Task: estimate the HSE06 hybrid DFT result for ordered Cd<sub>0.5</sub>Hg<sub>0.5</sub>Se (P-4m2) ((001) in-plane biaxial strain of -1%).
Answer: calculated band gap 0.55 eV